Q: What does revPBE give for Mg3Cd4HgTe8 (Pm)?
A: The hole mass (harmonic mean over directions) is 0.270 m_e.

Q: What does GLLB-SC give for beta-quartz SiO2 (remark: doubtful: the differences between the cells may be largely numerical noise or rounding)?
A: The hole mass (harmonic mean over directions) is 5.371 m_e.

Q: What does PBEsol give for SnGeN2 (Ima2) (ε_biax = +3% in the (010) plane, all other strains zero)?
A: The hole mass (harmonic mean over directions) is 0.713 m_e.

Task: estimate the LDA result for AgNO2 (Imm2) (+1.2% uniaxial strain along [100]).
Answer: hole mass (harmonic mean over directions) 1.324 m_e, energy relative to the unstrained cell 0.132 meV/atom and uniaxial stress, positive in tension 0.277 GPa

Q: What does PW91 give for HfMoO5 (Pm) (ε_biax = +1.5% in the (001) plane, all other strains zero)?
A: The hole mass (harmonic mean over directions) is 2.060 m_e.

Q: What does PBEsol give for Sc3AlO6 (R-3) (remark: doubtful)?
A: The hole mass (harmonic mean over directions) is 2.635 m_e.

Q: What does GLLB-SC give for NaLiSe (F-43m) ((001) plane strained biaxially by -0.75%)?
A: The hole mass (harmonic mean over directions) is 0.899 m_e.

Q: What does rev-vdW-DF2 give for Mo3WS8 (Pmm2) ((010) plane strained biaxially by -1.6%)?
A: The hole mass (harmonic mean over directions) is 0.761 m_e.

Q: What does rev-vdW-DF2 give for Pb4SSe3 (Pmm2) (remark: doubtful)?
A: The hole mass (harmonic mean over directions) is 0.123 m_e.

Task: estimate the revPBE result for HgMgC2O6 (R-3) (remark: doubtful).
Answer: hole mass (harmonic mean over directions) 2.646 m_e

Q: What does PBE give for a sheet of Mo2Se3Te?
A: The hole mass (harmonic mean over directions) is 0.676 m_e.

Task: estimate the LDA result for a sheet of CdSn3O4 (+2% uniaxial strain in its plane, at right angles to a shortest lattice vector) (remark: doubtful).
Answer: hole mass (harmonic mean over directions) 3.178 m_e

Task: estimate the mBJ result for Li2CdSnS4 (Pmn21) (-1.5% biaxial strain in the (010) plane).
Answer: hole mass (harmonic mean over directions) 0.896 m_e

Q: What does LDA give for Pb3AsPO8 (R3m) (under 8 GPa) (remark: doubtful)?
A: The hole mass (harmonic mean over directions) is 1.430 m_e.

Q: What does PBEsol give for KLuS2 (R-3m) (under 2 GPa)?
A: The hole mass (harmonic mean over directions) is 0.452 m_e.

Task: estimate the r2SCAN result for LiBiTeO6 (Imma) ((001) plane strained biaxially by +1.5%).
Answer: hole mass (harmonic mean over directions) 2.892 m_e, energy relative to the unstrained cell 4.055 meV/atom and mean in-plane stress, positive in tension 2.750 GPa

Task: estimate the optB86b-vdW result for BaAl2HfO6 (P4/mmm) (under 7.5 GPa) (remark: doubtful).
Answer: hole mass (harmonic mean over directions) 1.839 m_e

Task: estimate the r2SCAN+D3(BJ) result for SnSiGe2O8 (P2/m) (shear strain of +2.25% between the [001] and [010] directions) (remark: doubtful: the differences between the cells may be largely numerical noise or rounding).
Answer: hole mass (harmonic mean over directions) 1.493 m_e

Task: estimate the PBE result for ZnHgS2 (P-4m2).
Answer: hole mass (harmonic mean over directions) 0.190 m_e

Q: What does GLLB-SC give for Zn4SSe2Te (P3m1) (+2.4% biaxial strain in the (0001) plane)?
A: The hole mass (harmonic mean over directions) is 0.309 m_e.

Q: What does PBEsol give for CuBS2 (I-42d) ((001) plane strained biaxially by +1.2%)?
A: The hole mass (harmonic mean over directions) is 0.603 m_e, the energy relative to the unstrained cell is 2.118 meV/atom and the mean in-plane stress, positive in tension is 2.092 GPa.

Task: estimate the GLLB-SC result for CdZnS2 (P3m1).
Answer: hole mass (harmonic mean over directions) 0.492 m_e

Task: estimate the PBEsol result for ScInGa2O6 (R3) (shear strain of +3% between the [1-100] and [11-20] directions) (remark: doubtful).
Answer: hole mass (harmonic mean over directions) 1.838 m_e

Task: estimate the GLLB-SC result for wurtzite AlSb (P63mc) (ε_biax = -4.5% in the (0001) plane, all other strains zero).
Answer: hole mass (harmonic mean over directions) 0.283 m_e
As measured, unstrained AlSb (zincblende, F-43m) has a hole mass of 0.4 m_e (300 K).

Q: What does GLLB-SC give for a sheet of InGaS2 (remark: doubtful)?
A: The hole mass (harmonic mean over directions) is 3.638 m_e.

Task: estimate the LDA result for Al4Ga3As7 (R3m).
Answer: hole mass (harmonic mean over directions) 0.122 m_e

Task: estimate the RPBE result for ScGaN2 (P3m1) (remark: doubtful).
Answer: hole mass (harmonic mean over directions) 0.742 m_e

Q: What does r2SCAN+rVV10 give for Pb2BiTaO6 (Pmm2) (remark: doubtful)?
A: The hole mass (harmonic mean over directions) is 1.365 m_e.

Q: What does LDA give for cassiterite (SnO2)?
A: The hole mass (harmonic mean over directions) is 1.373 m_e.

Q: What does r2SCAN give for Cs2PbGeI6 (Fm-3m)?
A: The hole mass (harmonic mean over directions) is 0.103 m_e, the shear modulus (Hill average) is 9.78 GPa, the Young's modulus (Hill average) is 24.95 GPa, the elastic constant C11 is 42.73 GPa and the elastic constant C12 is 6.41 GPa.

Task: estimate the rev-vdW-DF2 result for Ge4SSe3 (Pm) ((001) plane strained biaxially by -2%) (remark: doubtful).
Answer: hole mass (harmonic mean over directions) 0.363 m_e

Task: estimate the PBE result for Sc3InN4 (P-43m) ((111) plane strained biaxially by -1%) (remark: doubtful).
Answer: hole mass (harmonic mean over directions) 3.637 m_e